Computed values

Task: estimate the PBEsol result for W at the Σ9 symmetric tilt grain boundary with [1-10] tilt axis and (221) habit plane in fcc Cu (one solute atom per 0.77 nm²) (remark: the same calculation in r2SCAN missed its lab check).
Answer: segregation energy at the preferred site with respect to the substitutional position in bulk Cu (negative = exothermic) -0.19 eV